DFT results

Mn6ZnBi6 in P-62m | r²SCAN | formation energy: 0.04 eV atom⁻¹
Pb8BeMn8O11(BO3)7 in P1 | r²SCAN+U (remark: the magnetic order is undecided) | maximum local moment m_max: 3.33 Bohr magnetons | μ_0M: 0.52 T
Ni2BeZn in Fm-3m | r²SCAN | mass per unit volume: 7.73 g/cc | E_hull (compound itself excluded from the hull): 98 meV atom⁻¹ | crystal binding energy relative to isolated atoms: 3.90 eV atom⁻¹ | DOS at the Fermi level: 0.36 per eV per atom
Na2MnSnS4 in I-4 | HSE06 | calculated electronic band gap: 2.92 eV; vs experiment: NaSn0.5Mn0.5S2 (alloy, trigonal, R-3m): band gap 0.7 eV
In2ZrI6 in P2_1/c | r²SCAN+rVV10 | mass per unit volume: 5.12 g/cc | E_hull (compound itself excluded from the hull): -22 meV atom⁻¹ | crystal binding energy relative to isolated atoms: 3.06 eV atom⁻¹
Ba2CoFe2O7 in P-421m | r²SCAN+U | μ₀M (noncollinearity allowed): 0.17 T | net magnetic moment per magnetic atom with unconstrained spin directions: 0.97 Bohr magnetons
Rb2NaBiF6 in Fm-3m | r²SCAN+rVV10 | formation energy: -2.87 eV atom⁻¹
Tl2Cu3FeSe4 in Cmme | r²SCAN | maximum local moment m_max: 3.26 Bohr magnetons | μ_0M: 0.00 T | modulus of the electron spin polarization P(E_F): 0.0 % | min(E_non-FM) − E_FM: -107 meV per magnetic atom